Task: estimate the r²SCAN+rVV10 result for Fr₂O (francium oxide) (space group P3̄m1).
Answer: density 7.34 g/cm³ and energy above competing phases -177 meV/atom